crystal, system, functional, isotope shift of the harmonic wavenumber (¹³C in place of ¹²C at the defect's C) [cm-1]
diamond cubic Si, "substitutional tellurium impurity neighboring carbon in an interstitial position, charge +2, C1 symmetry, local vibrational mode: the 2nd highest of 5", DFT (r2SCAN), -19.6